Q: What does unimolecular rate theory on PBE0-D3(BJ) give for gaseous CH2CHNCCH2 (10 Pa in 100 Pa N2) (remark: the same calculation in ωB97M-V missed its lab check on main-group rates; faster routes may be missing)?
A: The upper-limit log10 k_tot (k_tot in s⁻¹), single-step unimolecular dissociation, all channels, 100 °C is -21.4, the upper-limit log10 k_tot (k_tot in s⁻¹), single-step unimolecular dissociation, all channels, 200 °C is -13.0, the upper-limit log10 k_tot (k_tot in s⁻¹), single-step unimolecular dissociation, all channels, 300 °C is -7.7, the upper-limit log10 k_tot (k_tot in s⁻¹), single-step unimolecular dissociation, all channels, 400 °C is -4.2 and the temperature where the upper bound to the summed rate of one-step unimolecular decomposition pathways equals 0.01 s⁻¹ is 485 °C.

Q: What does unimolecular rate theory on PBE0-D3(BJ) give for gaseous CH3C(CH2)CH3 (10 Pa in 100 Pa of N2) (remark: the same calculation in ωB97M-V missed its lab check on main-group rates; faster routes may be missing)?
A: The upper-limit log10 k_tot (k_tot in s⁻¹), single-step unimolecular dissociation, all channels, 100 °C is -32.6, the upper-limit log10 k_tot (k_tot in s⁻¹), single-step unimolecular dissociation, all channels, 200 °C is -22.1, the upper-limit log10 k_tot (k_tot in s⁻¹), single-step unimolecular dissociation, all channels, 300 °C is -15.3 and the upper-limit log10 k_tot (k_tot in s⁻¹), single-step unimolecular dissociation, all channels, 400 °C is -10.4.